| crystal | symmetry | case | theory | remark | result |
|---|---|---|---|---|---|
| tetragonal KTlTe2 | I4/mcm, tetragonal | As_Te, 1 out of 16 | PBEsol | - | substitution energy E_sub 1.52 eV |
| tetragonal Hf4TiN4 | I4/m, tetragonal | - | PBEsol | - | formation energy from the elements -1.79 eV/atom |
| monoclinic ScAg3AsPO8 | Cm, monoclinic | - | HSE12s | doubtful: it includes the strain energy of another functional's geometry | mixing enthalpy with respect to C2/m ScAg3As2O8 and C2/m ScAg3P2O8 3.763 meV atom⁻¹ |
| tetragonal Li4Be2SnGe | P-4m2, tetragonal | - | MACE-MPA-0 (machine-learned potential) | - | cell volume per atom 13.3 A^3/atom |
| tetragonal YCoIn5 | P4/mmm, tetragonal | neutral In_Y, 28-atom supercell, referenced to the pure elements | PBEsol | - | formation enthalpy 3.14 eV |
| rhombohedral MgPb3S2Se2(11-20) slab | R3m, rhombohedral | slab thickness = 6.2 Å | HISS+SOC | - | theoretical E_g^dir 1.032 eV |
| monoclinic BaI2O6 | C2/c, monoclinic | Cs_Ba, 1 out of 4 | PBEsol+D3 | doubtful: it includes the strain energy of another functional's geometry | substitution energy E_sub 5.02 eV |
| Bi2Sb2Se3Te3 | - | neutral Sb_Te (3-fold site) in a sheet, calculated in a cell of 20 atoms | PBEsol | doubtful | electron work function 5.17 eV |
| trigonal Pb2SnSe2Te | P-3m1, trigonal | Bi_Te, 1 out of 4 | r2SCAN | doubtful | substitution energy E_sub 1.60 eV |
| NbS | P3m1 | - | HSE06 | - | D(E) averaged from about 0.4 eV below to about 0.4 eV above E_F 0.484 states/eV per atom |
| K2NiF4-type Ca2SiO4(100) slab | - | slab thickness = 3.6 Å | PBEsol | - | theoretical band gap 3.03 eV |
| tetragonal MgV2Pd9 | P4/mmm, tetragonal | neutral Pd_V, 48-atom supercell, referenced to the pure elements | PBEsol | - | formation enthalpy 0.80 eV |
| orthorhombic Ga3Al2As3Sb2 | Imm2, orthorhombic | neutral Vac_As (next to 4 Al), 30-atom supercell, referenced to the pure elements | PET-OMat-S (machine-learned potential) | - | formation enthalpy 3.52 eV |
| LaHg2Zn | Fm-3m | - | PBEsol | - | D(E) averaged from about 0.4 eV below to about 0.4 eV above E_F 0.412 states/eV per atom |
| rhombohedral MgTiF6 | R-3, rhombohedral | Zr_Ti, 1 out of 4 | r2SCAN | - | mean dopant–neighbour distance over the 6 closest atoms 2.004 angstrom |
| Cd2Hg2STe3 | R3m | (11-20) surface, 11.2 Å film | r2SCAN | - | VBM depth below vacuum 5.42 eV |